## Al3Sc (Pm-3m), Hf on Al's site
r²SCAN results
remark: not checked against measurements
formation energy relative to that of Hf's most stable site (extreme Al-rich limit, where a native defect costs no energy): 3.65 eV
formation energy relative to that of Hf's most stable site (extreme Sc-rich limit, where a native defect costs no energy): 0.19 eV
formation energy relative to that of Hf's most stable site (chemical potentials midway between their two extremes): 1.92 eV